Simulation summary

Compound & Space group & Case & Functional & Remark & Result \\
\hline
cubic OsRu$_3$Zr$_2$Si$_2$ & No. 224 & (110) surface & DFT-r2SCAN & may be polar & surface energy σ 2.21 J/m2 \\
orthorhombic SrBa$_2$O$_3$ & No. 71 & (110) surface & DFT-r2SCAN & - & surface energy σ 0.63 J/m2 \\
cubic Fe$_3$Si & No. 221 & (111) surface & RPBE & - & RPBE ΔE$_{ads}$(*C) 2.36 eV; RPBE ΔE$_{ads}$(*O) -0.13 eV; difference in energy of adsorption (C minus O) at the GGA-RPBE level 2.49 eV \\
Ir3CuSn4 & Pmn21 & - & DFT-r2SCAN & - & mass per unit volume 11.94 g/cm^3; energy relative to competing phases 39 meV atom⁻¹; cohesive energy E$_c$ 4.99 eV/atom; electronic DOS g(E$_F$) 0.46 per eV per atom \\
TiTa2 & P42/mnm & (100) surface & DFT-r2SCAN & - & E$_{vac}$ − E$_F$ 3.74 eV \\
cubic CoNi$_{16}$Si$_7$O$_{32}$ & No. 215 & - & r2SCAN+U & - & mass per unit volume 5.38 g/cm^3; energy relative to competing phases 4 meV atom⁻¹ \\
orthorhombic Sn$_3$Ir$_2$Ni & No. 65 & (001) surface & DFT-r2SCAN & on (001), nearest to Ni & activation barrier E$_a$ for dissociative adsorption of H$_2$(g) calculated with the r2SCAN functional 0.09 eV; r²SCAN transition state energy for dissociative chemisorption of H$_2$ -0.04 eV; energy of dissociatively adsorbed H$_2$ with adjacent fragments, using the r²SCAN functional -1.38 eV \\
rhombohedral W$_4$Th$_3$N$_{12}$ & No. 146 & - & DFT-r2SCAN & - & volume 13.2 A^3/atom \\
orthorhombic Zr$_3$Ga$_3$CsTe$_3$ & No. 71 & - & r2SCAN+rVV10 & - & mass per unit volume 6.09 g/cm^3; energy relative to competing phases 110 meV atom⁻¹; cohesive energy E$_c$ 4.38 eV/atom; electronic DOS g(E$_F$) 0.33 per eV per atom \\
tetragonal ScBa$_2$LiSi$_2$ & No. 115 & (001) surface & r2SCAN+rVV10 & - & E$_{vac}$ − E$_F$ 1.95 eV \\
monoclinic BeCu$_8$Pt$_{16}$Lu$_7$ & No. 8 & - & DFT-r2SCAN & - & volume 15.9 A^3/atom \\
tetragonal Hf$_7$BiSi$_7$BO$_{32}$ & No. 111 & (110) surface & HSE06, as a correction to r2SCAN+rVV10 & - & HSE06 ionization potential 8.87 eV; EA (HSE06, most stable surface) 6.10 eV \\